Computed values

Compound & Space group & Case & Theory & Remark & Result \\
\hline
tetragonal ordered MgSe₀.₂S₀.₈ & I4/mmm & temperature: 300 & Boltzmann equation in PET-MAD, on a structure that the potential relaxed and DFT didn't & - & fractional contribution of the wave-like channel to κph at T = 300 K from the BTE using a machine-learning potential (MLP) 6.11 %; 4ph share of the total scattering rate of heat-carrying phonons at 300 K (phonon BTE with an ML potential) 13.6 %; MLIP-BTE mean free path Λ50 at 50% thermal conductivity accumulation at 300 K 28.6 nm; a-axis lattice thermal conductivity at 300 K (BTE, machine-learned potential) 8.18 W/(m K); lattice thermal conductivity along the b axis at 300 K from the Boltzmann transport equation with a machine-learning potential 8.18 W/(m K); lattice contribution to the c-axis thermal conductivity at 300 K from Boltzmann transport theory with a machine learning potential (MLP) 6.01 W/(m K) \\
Cr3Si-type AlMo₃ & - & - & DFT (r2SCAN) & - & root-mean-square band velocity at EF 4.95 10⁵ m/s; unscreened plasma frequency along a 4.20 eV; plasma energy along the b direction 4.20 eV; c-axis plasma energy ħω_p 4.20 eV \\
tetragonal Zn₂GeTe₄ & I4̄ & - & DFT (r2SCAN) & - & magnetization M 0.00 Bohr magnetons per atom \\
monoclinic Pd₅Se₄ & P2₁/c & - & r2SCAN, for the best-conducting or the mean polarisation & above a zero of ε1 at 3.38 eV that is too damped to count & lowest plasmon excitation energy (polarization-averaged or polarized along the best-conducting direction) 16.52 eV \\
ZnGaAsS & R3m & - & r2SCAN+rVV10 & - & lattice thermal conductivity κa at 300 K from r2SCAN BTE calculations 22.78 W/(m K); lattice contribution to the thermal conductivity along b at 300 K (Boltzmann transport, r2SCAN meta-GGA) 22.78 W/(m K); phonon thermal conductivity along the c axis at 300 K from r2SCAN Boltzmann transport calculations 21.67 W/(m K); Λ50 at 300 K (phonon BTE, r2SCAN) 211.0 nm; mean κ_lat at 300 K with no phonon–isotope scattering (r2SCAN phonon BTE) 23.06 W/(m K); r2SCAN BTE 4ph share of heat-carrying phonon scattering at T = 300 K 10.4 % \\
Hg2CdTe2S & Cmc21 & temperature: 300, mass of: S, mass: 79.0 & Boltzmann equation in r2SCAN+rVV10, with S's mass set to 79 & - & κl,avg (300 K, BTE, r2SCAN, mass of one element modified) 0.46 W/(m K); r2SCAN Boltzmann-transport lattice thermal conductivity κl along the best-conducting direction at 300 K after mass substitution on one element 0.53 W/(m K); minimum over directions of the lattice thermal conductivity κl at 300 K from r2SCAN Boltzmann transport with mass substitution on one element 0.41 W/(m K); lattice thermal conductivity anisotropy κ_max/κ_min at 300 K with one element's mass changed (BTE, r2SCAN) 1.27; orientationally averaged lattice thermal conductivity κl at 300 K with monoisotopic elements and mass substitution on one species (Peierls–Boltzmann equation, r2SCAN) 0.46 W/(m K); average frequency-normalised phonon broadening at 300 K from Boltzmann transport in r2SCAN with a modified mass for one element 7.80 % \\
CaCu3O4 & Pm-3n & - & Boltzmann equation in r2SCAN+U & - & proportion of κ_lat due to intermode phonon tunnelling at 300 K (Boltzmann transport, r²SCAN+U) 4.13 %; mean relative phonon linewidth at 300 K (r2SCAN+U) 1.1 % \\
monoclinic MnNiAg₂O₄ & P2/c & - & a learned potential, harmonic, on a structure that the potential relaxed and DFT didn't & - & MLIP-predicted lowest ω_opt(Γ) (< 0 if imaginary) 81 cm-1; highest Γ-point phonon frequency without LO-TO splitting (machine-learning potential) 668 cm-1; phonon ω_min over cell-doubling q (ML potential, < 0 if imaginary) 27 cm-1; most negative phonon frequency (MLIP, 0 if no imaginary modes) 0 cm-1; MLIP maximum phonon frequency 691 cm-1; first moment of the normalised phonon DOS from a machine-learned potential 339 cm-1 \\